Simulation summary

Within LDA, W3Mn3Pt2 (P-6m2) (+3% (11-20) biaxial strain) is found to have a density of states within about 0.2 eV of the Fermi level of 0.971 states/eV per atom.